Computed values

When MoO₂* on Mo(111) is calculated with detailed balance with unit sticking on r2SCAN+rVV10//rev-vdW-DF2 (remark: the same calculation in rev-vdW-DF2 missed its lab check on binding energies), the log10(k_d/s⁻¹) for desorption at 200 °C is -62.8, the log10(k_d/s⁻¹) for desorption at 300 °C is -48.6 and the log10(k_d/s⁻¹) for desorption at 400 °C is -38.7.
When CH₃CHNCH₃/IrSi(011), Si-terminated, axes b < a < c is calculated with detailed balance with unit sticking on r2SCAN+rVV10//rev-vdW-DF2 (remark: the same calculation in rev-vdW-DF2 missed its lab check on binding energies), the log10(k_d/s⁻¹) for desorption at 200 °C is -2.8, the log10(k_d/s⁻¹) for desorption at 300 °C is 0.6 and the log10(k_d/s⁻¹) for desorption at 400 °C is 3.0.